Formula & Space group & Method & ⟨ε$_2$^inter⟩ (800–2500 nm) \\
\hline
SrRh & Cmcm & r2SCAN & 12 \\
AlFeRh$_2$ & P4/mmm, no. 123 & r2SCAN & 32 \\
Sc2CuB6 & Pbam & r2SCAN & 27 \\
AlNi$_4$SbZr$_2$ & P$\bar{3}$m1, no. 164 & r2SCAN & 22 \\
Ga$_4$Sc$_3$ & I4/mmm, no. 139 & r2SCAN & 22 \\
Cu3Zn13 & Amm2 & r2SCAN & 13 \\
Cr$_3$Nb$_4$Ru & Pmmm, no. 47 & r2SCAN & 32 \\
Ni$_4$Sc$_3$Sn$_4$ & Immm, no. 71 & r2SCAN & 32 \\